{"formula": "the aqueous equilibrium [Cd(C4H4O6)(H2O)5] ⇌ [Cd(C4H4O6)(OH)(H2O)2]⁻ + 2 H2O + H⁺", "case": "ligand, in any protonation state: L-tartrate", "xc": "ωB97M-V/SMD//B3LYP-D4 with 12 explicit outer waters", "remark": "this method missed its lab check; the method's mean absolute error on like measurements is 1.6 log units", "pKa at 25 °C": 9.3, "standard Gibbs energy of reaction at 25 °C [kJ/mol]": 53.0}
{"formula": "aqueous deprotonation reaction [Sr(C2HO4)(H2O)6]⁺ → [Sr(C2O4)(H2O)6] + H⁺", "case": "ligand, in any protonation state: oxalate", "xc": "LC-ωPBE-D3(BJ)/SMD//B3LYP-D4 with no outer waters and a literature proton hydration energy", "remark": "the same calculation in ωB97M-V/SMD missed its lab check; the method's mean absolute error on like measurements is 4.1 log units", "pKa at 25 °C": 6.0}